Computed values

ωB97M-V/SMD//B3LYP-D4 predicts that the transition state in the aqueous cleavage of the Ti-N bond of TiF3-NH2 (a cluster model of the oxidised surface of a nitride of Ti) by acid hydrolysis with H3O⁺ (3 further explicit waters, etchant at 1 mol/L, hydrolysis; at this point: Ti-N breaks) has a Wiberg bond index of the Ti–N bond to the leaving group of 0.07, an intrinsic atomic orbital partial charge on the central titanium atom of 1.67 e and an IAO atomic charge on the departing N atom of -0.87 e.